(100) CuCdAlTe₃ surface in C222₁ by r²SCAN+rVV10 -> surface energy σ 0.53 J/m²
(001) Cu₂CdGeTe₃S surface in Cm by r²SCAN+rVV10 (remark: may be polar) -> surface energy σ 0.79 J/m²
(001) FeMo₁₇N₃₆ surface in Cm by DFT-r2SCAN -> surface energy σ 1.88 J/m²
Na6Ni3MnSb2O12 in P2, (010) surface by r²SCAN+U -> surface energy σ 1.01 J/m²